reaction 2 Ir(CH2CHCH2)(CO)3(g) + 9 AlH(CH3)2(g) → Ir2Al9(s) + 12 C2H2(g) + 6 CO(g) + 49/2 H2(g) by rev-vdW-DF2 (remark: this method missed its lab check, putting depositions too far uphill) => ΔE$_{elec}$ of reaction 29.31 eV, Gibbs free energy change at 200 °C for gaseous reactants and products each at 1 bar 8.05 eV, Gibbs free energy change at 300 °C for gaseous reactants and products each at 1 bar 4.48 eV, Gibbs free energy change at 400 °C for gaseous reactants and products each at 1 bar 0.88 eV
reaction 1/2 Ir(s) + N2O(g) → 1/2 IrO2(s) + N2(g) by optB88-vdW//rev-vdW-DF2 (remark: not checked against measurements) => ΔE$_{elec}$ of reaction -1.89 eV, Gibbs free energy change at 200 °C for gaseous reactants and products each at 1 bar -1.82 eV, Gibbs free energy change at 300 °C for gaseous reactants and products each at 1 bar -1.80 eV, Gibbs free energy change at 400 °C for gaseous reactants and products each at 1 bar -1.78 eV
reaction Ti(N(CH3)2)2Cl2(g) + 3 SiH2Cl2(g) → TiSi2(s) + 2 CH3NCH2(g) + SiCl2(g) + H2(g) + 6 HCl(g) by optB88-vdW//rev-vdW-DF2 (remark: this method missed its lab check, putting depositions too far uphill) => ΔE$_{elec}$ of reaction 9.35 eV, Gibbs free energy change at 200 °C for gaseous reactants and products each at 1 bar 5.13 eV, Gibbs free energy change at 300 °C for gaseous reactants and products each at 1 bar 4.35 eV, Gibbs free energy change at 400 °C for gaseous reactants and products each at 1 bar 3.57 eV
the reaction Ni(CO)4(g) → Ni(s) + 4 CO(g) by RPBE//rev-vdW-DF2 (remark: this method missed its lab check, putting depositions too far uphill) => ΔE$_{elec}$ of reaction 2.65 eV, Gibbs free energy change at 200 °C for gaseous reactants and products each at 1 bar 0.50 eV, Gibbs free energy change at 300 °C for gaseous reactants and products each at 1 bar 0.09 eV, Gibbs free energy change at 400 °C for gaseous reactants and products each at 1 bar -0.31 eV